## Al adatom on the (111) surface of fcc Al, unreconstructed surface
RPBE results
remark: not checked against measurements
formation energy (against the bulk): 0.82 eV

## AlCpCl adsorbed on Al-terminated γ-TiAl(110)
rev-vdW-DF2 results
remark: this method missed its lab check; some starts fell apart, so it may be short-lived
formation energy (against Al(s), CH4(g), HCl(g) and H2(g)): 3.11 eV

## Ir(EtCp) adsorbed on Si-terminated IrSi(011) (axes b < a < c)
rev-vdW-DF2 results
remark: this method missed its lab check
formation energy (against Ir(s), CH4(g) and H2(g)): 5.65 eV

## SiH3 adsorbed on Cl-precovered Rh(111) with 6.0 Cl atoms per nm², 1.01 nm² surface supercell
rev-vdW-DF2 results
remark: this method missed its lab check on clean surfaces; a bond is so stretched that an adsorbate may be little more than its pieces; an adsorbed state may be short-lived
formation energy (against SiH4(g) and H2(g)): -1.74 eV

## SiH3SiH2SiH2 adsorbed on RhSi(011) (MnP type, b < a < c setting) with Si termination
r2SCAN+rVV10//rev-vdW-DF2 results
remark: the same calculation in rev-vdW-DF2 missed its lab check
formation energy (against SiH4(g) and H2(g)): -2.03 eV

## chlorine interstitial defect in amorphous In-Ga-Zn oxide of metal composition In:Ga:Zn = 1:1:4, for EF at the CB minimum and ½Cl2 as the reservoir, at the position where Cl settles at charge -1 as chloride, with bond distances to Zn of 2.49, 2.59 and 2.60 Å
HSE06 results
remark: a learned potential made the glass; not checked against measurements; one site in one model
formation energy (charge -1): -0.84 eV

## CH3CH2C(O)CHCCHCHCH adsorbed on Ru(0001)
r2SCAN+rVV10//rev-vdW-DF2 results
remark: the same calculation in rev-vdW-DF2 missed its lab check
formation energy (against CH4(g), H2O(g) and H2(g)): 6.55 eV

## one H2O molecule incorporated in a-InGaZnO4 (intact or as two OH groups), at a site beside a void where it rests at charge 0 as two hydroxyls, with O bonded to In at 2.15 Å, In at 2.25 Å, Ga at 2.27 Å, and O bonded to Zn at 2.05 Å, Zn at 2.12 Å, In at 2.38 Å, Fermi level at the conduction band minimum, against water vapour
HISS results
remark: a learned potential made the glass; not checked against measurements, and a related check on crystals missed; without dispersion; one site in one model
formation energy (charge 0): -0.49 eV

## F_O defect in a-In-Ga-Zn-O with a cation ratio of In:Ga:Zn = 1:4:1, on the site of the oxygen atom that had bonds of 1.82, 1.96 and 2.08 Å to Ga, Zn and In, EF at the bottom of the conduction band, with respect to ½F2 and ½O2
DD-PBE0 results
remark: a learned potential made the glass; not checked against measurements; one site in one model
formation energy (charge +1): 0.07 eV
formation energy (charge -1): -0.09 eV

## CHC(CF3)O/Cu(111) adsorption system
r2SCAN+rVV10//rev-vdW-DF2 results
remark: the same calculation in rev-vdW-DF2 missed its lab check
formation energy (against CH4(g), H2O(g), HF(g) and H2(g)): 5.72 eV

## oxygen interstitial defect in amorphous In-Ga-Zn oxide of metal composition In:Ga:Zn = 5:1:3, at a site where it rests at charge 0 as a peroxide ion, with O bonded to Ga at 1.87 Å, In at 2.20 Å, and O bonded to Zn at 1.98 Å, Zn at 2.07 Å, Fermi level at the conduction band minimum, against ½O2
HSE06 results
remark: a learned potential made the glass; not checked against measurements, and a related check on crystals missed; a single hole may be bound too weakly; one site in one model
formation energy (charge -1): 0.89 eV

## Ti(HI)(NH) on the N/Ti-terminated (100) surface of TiN
optB88-vdW//rev-vdW-DF2 results
remark: the same calculation in rev-vdW-DF2 missed its lab check
formation energy (against Ti(s), HI(g), NH3(g) and H2(g)): -0.41 eV

## an O vacancy holding one H in amorphous In-Ga oxide (In:Ga = 2:1), mean over 4 sites with 1 In + 2 Ga around the site, Fermi level at the conduction band minimum, against ½O2 and ½H2
HSE06 results
remark: a learned potential made the glass; not checked against measurements
formation energy (charge +1): 2.79 eV

## interstitial H in amorphous In-Ga-O with an In/Ga atomic ratio of 1/1, site-averaged, EF at the CBM, relative to ½H2
DD-PBE0 results
remark: a learned potential made the glass; not checked against measurements
formation energy (charge +1): -0.35 eV
formation energy (charge -1, counting only the hydride at -1): 0.77 eV

## interstitial O2 in an amorphous In–Ga–Zn oxide with atomic ratio In:Ga:Zn = 2:1:1, at a site beside a void where it rests at charge 0 as a triplet O2 molecule, with O bonded to no metal, and O bonded to Zn at 2.38 Å, In at 2.63 Å, Fermi level at the conduction band minimum, against O2 gas
HSE06 (relaxed in HSE06) results
remark: a learned potential made the glass; not checked against measurements, and a related check on crystals missed; without dispersion; one site in one model
formation energy (charge 0): 1.28 eV
formation energy (charge -1): 0.67 eV
formation energy (charge -2): -0.18 eV

## CH3C(CH)O/Ni(111) adsorption system
rev-vdW-DF2 results
remark: this method missed its lab check
formation energy (against CH4(g), H2O(g) and H2(g)): 2.68 eV

## CH3NHCH2CH2 on the Ni/Si-terminated (111) surface of NiSi
RPBE//rev-vdW-DF2 results
remark: the same calculation in rev-vdW-DF2 missed its lab check
formation energy (against CH4(g), NH3(g) and H2(g)): 2.50 eV

## SiClN(CH3)2* on Si-terminated Mo5Si3(110)
r2SCAN+rVV10//rev-vdW-DF2 results
remark: the same calculation in rev-vdW-DF2 missed its lab check
formation energy (against CH4(g), NH3(g), SiH4(g), HCl(g) and H2(g)): -0.38 eV

## N_O defect in a-In-Ga-Zn-O with a cation ratio of In:Ga:Zn = 3:2:1, at an O site originally bonded to Ga at 1.88 Å, Zn at 2.15 Å, In at 2.17 Å, Ga at 2.25 Å, Fermi level at the conduction band minimum, against ½N2 and ½O2
HSE06 (relaxed in HSE06) results
remark: a learned potential made the glass; not checked against measurements, and a related check on crystals missed; one site in one model
formation energy (charge +1): 5.74 eV
formation energy (charge 0): 4.50 eV
formation energy (charge -1): 3.31 eV

## SiOC(CH3)(CHC(CH3)(O)) on the (111) surface of molybdenum
rev-vdW-DF2 results
remark: this method missed its lab check
formation energy (against CH4(g), H2O(g), SiH4(g) and H2(g)): 1.11 eV

## an interstitial N2 molecule in amorphous In-Ga-Zn oxide (In:Ga:Zn = 5:1:6), mean over sites beside voids, Fermi level at the conduction band minimum, against N2 gas
r2SCAN results
remark: a learned potential made the glass; not checked against measurements; without dispersion
formation energy (charge 0): 1.07 eV

## F on O's site in amorphous In-Ga-Zn oxide (In:Ga:Zn = 2:3:1), at an O site originally bonded to Ga at 1.83 Å, In at 2.01 Å, In at 2.33 Å, Fermi level at the conduction band minimum, against ½F2 and ½O2
DD-PBE0 results
remark: a learned potential made the glass; not checked against measurements; one site in one model
formation energy (charge +1): -0.20 eV

## F_O defect in a-In-Ga-Zn-O with a cation ratio of In:Ga:Zn = 1:1:2, O site, original bond lengths Zn–O 1.98 Å, In–O 2.11 Å, Zn–O 2.13 Å, In–O 2.21 Å, EF at the CBM, referenced to ½F2 and ½O2
HISS results
remark: a learned potential made the glass; not checked against measurements; one site in one model
formation energy (charge +1): -0.39 eV
formation energy (charge -1): 1.53 eV

## fluorine interstitial defect in amorphous In-Ga-Zn oxide of metal composition In:Ga:Zn = 1:3:2, site of a twofold-coordinated fluoride anion at charge -1, F–Zn and F–Ga distances of 2.03 and 2.03 Å respectively, Fermi energy at the conduction band edge, with respect to ½F2
r2SCAN results
remark: a learned potential made the glass; not checked against measurements; one site in one model
formation energy (charge -1): -3.42 eV